Computed values

The reaction Mo(NtBu)2(NMe2)2 → Mo(NtBu)2(NMe2)* + NMe2* (Mo(NtBu)2(NMe2)2 = bis(tert-butylimido)bis(dimethylamido)molybdenum) on bare (0001) face of ruthenium (1.57 nm² cell) was studied in optB88-vdW//r2SCAN+rVV10 (remark: not checked against measurements), where its energy of the adsorbed products relative to the separated reactants equals -3.92 eV.
the reaction Mo(N(CH3)2)(NH3)* → Mo(HN(CH3)2)(NH2)* on Mo/N-terminated β-Mo2N(001) was studied in rev-vdW-DF2 (remark: this method puts whole depositions too far uphill), where its Δ$_r$E for separately adsorbed species equals -0.11 eV.
Within HSE06-D3(BJ)//r2SCAN+rVV10, the reaction MoF6 → MoF5* + F* at a full inhibitor layer of acetic acid (bound by AcOH + OH* → C2H3O2* + H2O; 5.4 per nm²), less one molecule per cell, on amorphous Al$_2$O$_3$ with 7.2×10¹⁴ OH/cm² (1.11 nm² cell) (remark: not checked against measurements; one patch of a glass that a learned potential made; other bonds change too; the reference layer relaxed to a lower form; the slab has a lower form) is found to have an energy of the adsorbed products relative to the separated reactants of 0.83 eV.
the surface reaction Ni(CH$_2$CHCH$_2$)$_2$* + H* ⟶ Ni(CH$_2$CHCH$_2$)* + CH$_3$CHCH$_2$* on the Ni/Si-terminated NiSi(111) slab was studied in rev-vdW-DF2 (remark: this method puts whole depositions too far uphill), where its Δ$_r$E for separately adsorbed species equals -1.08 eV.
The reaction O-H* + HfI4 → O-HfI3* + HI at a full inhibitor layer of (dimethylamino)trimethylsilane (bound by SiMe3(NMe2) + H* → SiC3H9* + C2H7N; 2.8 per nm²) on amorphous SiO2 with 4.1 OH per nm² (1.45 nm² cell) was studied in optB88-vdW//r2SCAN+rVV10 (remark: not checked against measurements; one patch of a glass that a learned potential made; the slab has a lower form), where its energy of the adsorbed products relative to the separated reactants equals 1.10 eV and its overall reaction energy, separated reactants to separated products equals 1.02 eV.
The reaction O-H* + Si(nPr)(OMe)3 → O-Si(nPr)(OMe)2* + MeOH (Si(nPr)(OMe)3 = trimethoxy(propyl)silane) on amorphous Ta2O5 with 4.7 OH per nm² (1.27 nm² cell) was studied in r2SCAN+rVV10 (remark: not checked against measurements; one patch of a glass that a learned potential made; other bonds change too; the slab has a lower form), where its energy of the adsorbed products relative to the separated reactants equals -1.92 eV, its overall reaction energy, separated reactants to separated products equals -1.11 eV and its by-product desorption energy equals 0.81 eV.
the loss of one F atom from adsorbed Zn(C$_2$H$_5$)F to the Ir(111) surface, leaving Zn(C$_2$H$_5$)* and F* was studied in optB88-vdW//rev-vdW-DF2 (remark: this method puts whole depositions too far uphill), where its Δ$_r$E for separately adsorbed species equals 0.21 eV.
Within optB88-vdW//rev-vdW-DF2, the reaction of adsorbed NH$_3$ with adsorbed Br to form adsorbed NH$_2$ and adsorbed HBr on the Al-terminated (110) facet of Al$_3$Ta (remark: not checked against measurements) is found to have a Δ$_r$E for separately adsorbed species of 1.07 eV.
The reaction Ge-O + H2O → Ge-OH + H-O of one molecule with one Ge-O bond in GeO$_2$ glass (mean over 3 typical bonds) was studied in PBE0-D3(BJ) on r2SCAN+rVV10 geometries (remark: the same calculation in r2SCAN+rVV10 missed its lab check on reaction energies; a learned potential made the glass; at some sites the attacked bond doesn't fully break), where its E(product) − E(empty glass) − E(free molecule) equals 0.26 eV.
surface dissociation of OH* to H* + O* on Mo(110) precovered by oxygen (8.0 atoms nm⁻²) (1.12 nm² cell) was studied in rev-vdW-DF2 (remark: not checked against measurements), where its Δ$_r$E for separately adsorbed species equals -0.62 eV.
Within rev-vdW-DF2//r2SCAN+rVV10, the reaction Hf(NEtMe)4 → C12H31HfN4* + H* (by C-H scission; Hf(NEtMe)4 = tetrakis(ethylmethylamido)hafnium) at a full inhibitor layer of butanethiol (bound by BuSH → C4H9* + S* + ½ H2; 2.7 per nm²) on bare (110) face of tungsten (1.48 nm² cell) (remark: not checked against measurements; a product has no bond to the surface, and might desorb; the inhibitors move aside, over an unknown barrier) is found to have an energy of the adsorbed products relative to the separated reactants of -0.18 eV.
The reaction MoCl5 → MoCl4* + Cl* at a full inhibitor layer of ethanol (bound by EtOH → C2H5O* + ½ H2; 4.7 per nm²) on bare (111) face of copper (1.48 nm² cell) was studied in optB88-vdW//r2SCAN+rVV10 (remark: not checked against measurements; the inhibitors move aside, over an unknown barrier), where its energy of the adsorbed products relative to the separated reactants equals -1.84 eV.
Within RPBE//rev-vdW-DF2, the loss of one H atom from adsorbed CHNH to the Co(0001) surface, leaving HCN* and H* (remark: not checked against measurements) is found to have a Δ$_r$E for separately adsorbed species of -0.32 eV.
Within r2SCAN+rVV10//rev-vdW-DF2, Ni(CH$_2$CHCH$_2$)$_2$(ads) → Ni(CH$_2$CHCH$_2$)(ads) + CH$_2$CHCH$_2$(ads) on δ-Ni$_2$Si(100) with Ni termination, axes b < a < c (remark: this method puts whole depositions too far uphill) is found to have a Δ$_r$E for separately adsorbed species of -0.55 eV.
Within optB88-vdW//rev-vdW-DF2, the dissociation of adsorbed CH$_3$NCH to adsorbed CH$_3$NC and H on Sc/Si-terminated ScSi(010) (unit cell with c < a < b) (remark: not checked against measurements) is found to have a Δ$_r$E for separately adsorbed species of -0.07 eV.
the NH$_3$* → NH$_2$* + H* step on the Al-terminated γ-TiAl(110) slab was studied in rev-vdW-DF2 (remark: not checked against measurements), where its Δ$_r$E for separately adsorbed species equals -0.70 eV.